Computed values

crystal, symmetry, case, theory, remark, energy of formation [eV]
TaVRuAl, F-43m, "neutral Ta vacancy, 32-atom cell, from the pure elements", MACE-MPA-0+D3(BJ) (machine-learned potential), -, 1.97
In4AuPd15, P4/mmm, "neutral antisite gold on the indium sublattice (site 2 of 2), 40-atom supercell, referenced to the pure elements", r2SCAN+rVV10, -, 1.71
CrPt6Sb, P4/mmm, "neutral Sb vacancy, 32-atom cell, from the pure elements", PET-OMat-S (machine-learned potential), -, 0.89
Mo5W3, Im-3m, "neutral molybdenum vacancy (next to 2 Mo and 6 W), tungsten-rich, 32 atoms/cell", r2SCAN, -, 3.47
Ga5In3As8, Fmm2, "neutral antisite gallium on the indium sublattice (site 2 of 2), 32-atom supercell, referenced to the pure elements", PBEsol, -, -0.22
BiSnCa2O6, R3, "neutral antisite tin on the calcium sublattice (site 1 of 2), 30-atom supercell, referenced to the pure elements", r2SCAN, -, 1.52
Cs2Se2O5, P1, "neutral Cs vacancy (7-fold site), 27-atom cell, from the pure elements", AM05, doubtful: it includes the strain energy of another functional's geometry, 5.03
PtNi5Ga2, I4/mmm, "neutral Ni vacancy (next to 4 Ga, 6 Ni and 2 Pt), 32-atom cell, from the pure elements", MACE-MPA-0 (machine-learned potential), -, 1.11
Li3LuBr6, C2, "neutral Br vacancy (site 2 of 3), 30-atom cell, from the pure elements", r2SCAN, -, 4.41
HfMn4Ga, F-43m, "neutral Ga-on-Hf antisite, 24-atom cell, from the pure elements", SevenNet-l3i5 (machine-learned potential), -, 1.66
Rh2Pt3, I4/mmm, "neutral Rh vacancy, 45-atom cell, Rh-rich", HSE06, doubtful: it includes the strain energy of another functional's geometry, 0.81
Al2GaIn4As7, R3m, "neutral antisite aluminum on the indium sublattice (site 4 of 4), 42-atom supercell, referenced to the pure elements", MS-B86bl, doubtful: it includes the strain energy of another functional's geometry, -0.79